DFT results

compound  case  method  remark  result
bare amorphous Al2O3  Ti atom (bonded to 4 Cl, and to 2 O of the surface) of intact adsorbed TiCl4, coverage 0.90 per nm²  r²SCAN on r²SCAN+rVV10 geometries  one small patch, and a learned potential made the glass; at best metastable, as a reacted form is lower; less sure, as electrons probably drifted into a level that the hole pulls down  Bader charge of Ti (with the core hole, counting its charge) 1.83 e; adsorbate's gain of Bader electrons with the core hole (which overstates the charge transfer) 0.51
pristine TiN(100)  surface Ti atom (bonded to 5 N, and to N of the adsorbate; 0.1 Å below the adsorbate-free surface's top heavy atom) beside intact adsorbed SiH3(NMe2), coverage 0.86 per nm²  r²SCAN on r²SCAN+rVV10 geometries  -  Bader charge of Ti (ground state) 1.82 e; Bader charge of Ti (with the core hole, counting its charge) 1.45 e
hydroxylated anatase TiO$_{2}$(001) surface (4.7 terminal OH/nm²)  surface Ti atom (bonded to 4 O, and to 2 F of the adsorbate; 1.7 Å below the adsorbate-free surface's top heavy atom) beside reacted NF3 (split into NO (with O from the slab, with no bond to the surface) and 3 × F (on Ti)), coverage 0.78 per nm²  r²SCAN on r²SCAN+rVV10 geometries  the real surface's full reconstruction is left out; other products may be lower; less sure, as electrons probably drifted into a level that the hole pulls down  Bader charge of Ti (with the core hole, counting its charge) 2.18 e
amorphous Si$_{4}$O$_{5}$N$_{2}$ with one added Ti atom  charge +2, mean over cells' lowest sites  r²SCAN  a learned potential made the glass; charge or spin leaves the guest in some cells  Bader charge of Ti 1.70 e; net spin moment 2 μB